Calculated properties

HSE06 run on ZnCa₂NSb (space group #11) finished: mean distance from Ca to its nearest neighbour = 2.429 Å